O$_{9}$Si$_{3}$SnSr [P$\bar{6}$c2], silicon on the tin site by r2SCAN with HSE06 band edges -> unpaired-spin count for q = +1 1, unpaired-spin count for q = 0 0.00
(001) CoGe$_{2}$LaMn surface [I$\bar{4}$m2], top layer a half layer of La, then Ge by r2SCAN -> surface formation energy 1.3 J/m^2
(110) CdCl$_{5}$Cs$_{3}$ surface [I4/mcm], top layer CsCl$_{2}$, then Cs$_{2}$Cd$_{2}$Cl$_{4}$, from the bulk band edges by r2SCAN+rVV10 -> ionisation energy 6.1 eV
AlN [P4$_{2}$/mnm], sulfur at the nitrogen position by HSE06 (remark: further charges may be stable) -> transition level ε(+1/−1) measured from the VBM 5.10 eV, transition level ε(+1/−1) measured down from the CBM 0.10 eV
(100) Sn$_{3}$Ti$_{2}$ surface [Cmce], top layer TiSn, then TiSn$_{2}$ and, on the other side, top layer TiSn$_{2}$, then TiSn by r2SCAN -> average surface energy 1.20 J/m^2, mean tensile surface stress τ (in-plane average) 0.4 N/m
CN$_{4}$Si$_{2}$ [Aea2], tantalum at the carbon position by r2SCAN with HSE06 band edges (remark: further charges may be stable) -> FWHM at 300 K of the luminescence from hole capture by a centre of charge 0 0.92 eV
PaOSeCl [R3m] by r2SCAN+rVV10 -> Pa–O nearest-neighbor distance 2.22 Å, O–Cl nearest-neighbor distance 2.86 Å, Pa–Se nearest-neighbor distance 2.88 Å
ClNa$_{3}$O [Pm$\bar{3}$m], fluorine at the oxygen position by r2SCAN with HSE06 band edges (remark: further charges may be stable) -> transition level ε(+1/0) measured from the VBM 3.56 eV, donor ionization energy (+1/0) 0.02 eV
LaO$_{9}$Ta$_{3}$ [C2/m], oxygen vacancy, 4i, frac. coords. 0.32 0 0.0, growth conditions minimizing the defect's E$_{form}$ by r2SCAN with HSE06 band edges (remark: further charges may be stable) -> defect formation energy at the valence band maximum (q = +2) -6.56 eV, defect formation energy at the valence band maximum (q = +1) -2.77 eV, defect formation energy at the valence band maximum (q = 0) 1.02 eV
(100) L21 GeRu$_{2}$Ti surface, top layer 2 Ru, then TiGe and, on the other side, top layer TiGe, then 2 Ru by r2SCAN -> average surface energy 2.94 J/m^2, mean tensile surface stress τ (in-plane average) 3.7 N/m
MgO [Fm-3m], N on O's site next to Sc on Mg's site by HSE06 -> complex binding energy for N$_\text{O}$[+1] + Sc$_\text{Mg}$[+1] -> (N$_\text{O}$–Sc$_\text{Mg}$)[+2] (positive = bound) -0.59 eV, complex binding energy for N$_\text{O}$[0] + Sc$_\text{Mg}$[+1] -> (N$_\text{O}$–Sc$_\text{Mg}$)[+1] (positive = bound) 0.07 eV, complex binding energy for N$_\text{O}$[−1] + Sc$_\text{Mg}$[+1] -> (N$_\text{O}$–Sc$_\text{Mg}$)[0] (positive = bound) 1.00 eV
monoclinic HfO$_{2}$, complex of carbon at the oxygen position and carbon at the oxygen position by HSE06 (remark: C_O–C_O(+8) may not be converged; the host may rearrange around C_O–C_O(+8); a level of C_O–C_O may be missing) -> metastable transition level ε(+8/+7) measured from the VBM 0.67 eV, metastable transition level ε(+8/+7) measured down from the CBM 5.02 eV
molybdenite (MoS$_{2}$) [P6$_{3}$/mmc], niobium at the molybdenum position by HSE06 -> spin magnetic moment in the -1 charge state 0 μ_B
wurtzite GaN, complex of a gallium vacancy and iron at the gallium position by HSE06 -> transition level ε(−2/−3) measured from the VBM 2.19 eV, transition level ε(−2/−3) measured down from the CBM 1.00 eV
PtSe$_{6}$Ti$_{2}$ [C2/m] by r2SCAN+rVV10 -> monolayer ionization energy 5.29 eV, single-layer electron affinity 5.20 eV, monolayer thickness between outermost atomic centers 3.09 Å, strain ε of the layer when freed from the bulk 0.0 %, interlayer d-spacing of the bulk 6.19 Å, shortest interlayer contact distance d$_{min}$ 3.73 Å
AcCl3 [P63/m], Hf on Ac's site by r2SCAN+rVV10 with HSE06 band edges (remark: further charges may be stable) -> transition level ε(+1/0) measured from the VBM 3.98 eV, donor ionization energy (+1/0) 2.40 eV, acceptor ionization energy (0/−1) 5.48 eV, transition level ε(0/−1) measured down from the CBM 0.89 eV, transition level ε(−1/−2) measured from the VBM 6.06 eV, transition level ε(−1/−2) measured down from the CBM 0.31 eV
CuGaOS [P21/c], O on S's site, in the growth that favours it most by r2SCAN with HSE06 band edges -> defect formation energy at mid-gap 1.26 eV
(001) K$_{2}$NdP$_{2}$S$_{7}$ surface [P2$_{1}$/c], top layer KS, then P, from the bulk band edges by r2SCAN+rVV10 (remark: 4f levels left out) -> ionisation energy 5.7 eV
Ba2GaSbS5 [Pnma], (100) surface, ending in S over Sb by r2SCAN+rVV10 -> change in distance of the outermost S atoms from the slab midplane on relaxation -0.26 Å
rock salt CZr, cobalt dissolved at low concentration by r2SCAN (remark: it replaces C) -> solution energy E$_{sol}$ at solute saturation 3.43 eV, solute-induced volume change 10.2 Å³ per solute atom, solute magnetic moment 1.4 μ_B
Sr3SiO [Pnma], (010) surface, ending in half a plane of Sr over O by r2SCAN+rVV10 -> WF 2.1 eV
(001) C$_{3}$Ti$_{2}$V$_{2}$ surface [C2/m], top layer V, then C by r2SCAN -> WF 3.6 eV
(20$\bar{1}$) O$_{8}$P$_{2}$SrTi surface [C2/c], top layer a half layer of SrO$_{2}$, then 2 O, from the bulk band edges by r2SCAN -> ionisation energy 8.1 eV
bixbyite In2O3 [Ia-3], Mo on In's site next to interstitial F by HSE06 (remark: F_i can rearrange into a lower defect) -> complex binding energy for Fermi energy at the conduction band edge (positive = bound) 0.71 eV, complex binding energy for neutral defects (positive = bound) 2.33 eV
zinc-blende GaAs [F-43m], Be on Ga's site next to O on As's site by HSE06 (remark: the host may rearrange around Be_Ga–O_As(-2); the host may rearrange around O_As(-1)) -> complex binding energy for Fermi energy at the conduction band edge (positive = bound) 0.19 eV
ordered Ga$_{0.25}$Al$_{0.75}$Sb [P$\bar{4}$3m], antimony on the aluminum site by r2SCAN+rVV10 with HSE06 band edges -> unpaired-spin count for q = +2 0.00, unpaired-spin count for q = +1 1, unpaired-spin count for q = 0 0.00
Y2MoO6 [P42/mnm], (110) surface, ending in O over 2 O by r2SCAN -> E$_{SS}$ − E$_{V}$ (filled surface states) 0.15 eV, directionally averaged tensile surface stress 0.7 N/m
(111) Cr$_{4}$HfTa surface [F$\bar{4}$3m], top layer Hf, then Cr by r2SCAN -> WF 3.5 eV
hexagonal La$_{2}$O$_{3}$, complex of zirconium at the lanthanum position and strontium at the lanthanum position by HSE06 -> spin magnetic moment in the 0 charge state 0 μ_B, spin magnetic moment in the -2 charge state 0 μ_B
(001) O$_{8}$Sn$_{3}$Ti surface [Immm], top layer 2 O, then TiSn$_{3}$O$_{4}$ by r2SCAN -> surface formation energy 1.1 J/m^2
beta-Si3N4 [P63/m], P on Si's site next to Ti on Si's site by PBE0 (remark: some electrons of P_Si–Ti_Si(-5) may be the host's own; P_Si–Ti_Si(-5) may not be converged; some electrons of P_Si(-3) may be the host's own) -> complex binding energy for P$_\text{Si}$[−3] + Ti$_\text{Si}$[−2] -> (P$_\text{Si}$–Ti$_\text{Si}$)[−5] (positive = bound) -1.15 eV
Ca3WO6 [P21/c], O vacancy, site 4e at 0.17 0.18 0.45 by r2SCAN with HSE06 band edges (remark: further charges may be stable) -> transition level ε(+2/+1) measured from the VBM 3.78 eV, transition level ε(+2/+1) measured down from the CBM 0.90 eV, transition level ε(+1/0) measured from the VBM 4.06 eV, donor ionization energy (+1/0) 0.62 eV